Crystal; Symmetry; System; Functional; Remark; Result
orthorhombic TaTe5; Cmcm, no. 63; -; vdW-DF-cx; -; "density ρ 7.61 g/cc; energy relative to competing phases 52 meV/atom; N(EF) 0.49 per eV per atom"
monoclinic BaPd2S3; P21/m, no. 11; (101)-oriented surface; r2SCAN+rVV10; -; surface energy per unit area 0.75 J/m²
cubic ordered Mg0.75Zn0.25Te; P-43m, no. 215; -; hybrid DFT (HSE06); -; ΔHf -0.93 eV per atom
cubic SrLa2O4; Fd-3m, no. 227; temperature: 900, bands: hse06, doping: 21; Boltzmann transport at a constant relaxation time (r2SCAN's bands fitted to HSE06's, with spin-orbit coupling); -; "Seebeck coefficient at 900 K and a hole concentration of 10²¹ cm⁻³ in the constant relaxation time approximation 293 uV/K; inertial (conductivity) effective mass at 10²¹ holes/cm³ and 900 K 12.72 m_e; hole complexity factor at 900 K and p = 10²¹ cm⁻³ 0.4; p-type PF_max (900 K, τ = 10 fs) 19.0 μW/(cm K²); maximum p-type power factor along the best axis at 900 K (τ = 10 fs) 19.0 μW/(cm K²); ratio of the maximum p-type power factor along the best axis to the worst-axis power factor at the same carrier concentration and 900 K 1.0"
zinc-blende ZnSe; -; -; the Wannier-Mott model (on r2SCAN's masses and permittivity); by the Wannier-Mott model; calculated exciton binding energy Eb accounted for in the optical band gap 0.03 eV
monoclinic NiPtSi2; P21/m, no. 11; -; DFT (r2SCAN); -; ΔHf -0.59 eV per atom
tetragonal HfPd6Sn; P4/mmm, no. 123; -; DFT (r2SCAN); -; calculated band gap 0.00 eV
rhombohedral Sr6YGa(BO3)6; R-3, no. 148; -; hybrid DFT (HSE06); -; calculated band gap 6.53 eV
LiBa2AlGe2; Ibam; temperature: 300, mass of: Ba, mass: 39.1; Boltzmann equation in r2SCAN+rVV10, with Ba's mass set to 39.1; "without scattering by electrons; metallic, and in good metals electrons carry most of the heat; the lattice part leaves out scattering by electrons, so may be too high"; "r2SCAN lattice thermal conductivity κ_lat in the b direction at room temperature from the Boltzmann transport equation with one element's mass altered 2.01 W m-1 K-1; lattice thermal conductivity along the c axis at room temperature (BTE, r2SCAN, one element's mass modified) 4.58 W m-1 K-1"
Mn2Ir; Cmcm; -; DFT (r2SCAN); -; incompressibility 157 GPa
tetragonal NbIr2; I41/amd, no. 141; (114)-oriented surface; DFT (r2SCAN); -; WF 4.73 eV
Ti3Ge2; P4/mbm; -; r2SCAN, from the Fermi surface; -; average plasma frequency 2.22 eV
tetragonal Tb2CoGa8; P4/mmm, no. 123; -; DFT-PBEsol; -; atomic volume 17.4 Å3/atom
orthorhombic ordered Mg0.4Cd0.6Te0.2S0.8; Cmc21, no. 36; temperature: 300, grain: 20, mass of: Mg, mass: 112.4; Boltzmann equation in r2SCAN, with Mg's mass set to 112.4; -; "wave-like tunneling fraction of the lattice thermal conductivity at room temperature from the Boltzmann transport equation in r2SCAN with the mass of one element altered 3.59 %; four-phonon contribution to the total scattering rate of heat-carrying phonons at room temperature with one element's mass modified (BTE, r2SCAN) 16.8 %; Λ50 at room temperature (phonon BTE, r2SCAN, mass of one element changed) 127.7 nm; a-axis lattice thermal conductivity κ_lat at room temperature with mass substitution on one element (r2SCAN, phonon BTE) 3.51 W m-1 K-1; r2SCAN lattice thermal conductivity κ_lat in the b direction at room temperature from the Boltzmann transport equation with one element's mass altered 4.15 W m-1 K-1; lattice thermal conductivity along the c axis at room temperature (BTE, r2SCAN, one element's mass modified) 5.03 W m-1 K-1"
MgFeTi(PO4)3; R3c; -; r2SCAN+U; -; "G-modulus 65 GPa; tensile modulus 168 GPa"
α-quartz SiO2; -; -; AMSET (on r2SCAN's bands); -; "electron mobility in the photodiode 156.8 cm²/(V s); hole drift mobility in the photodiode 7.5 cm²/(V s)"